At the HSEsol level, RbLuHfO4 in Pbcm shows a calculated bandgap energy of 5.37 eV.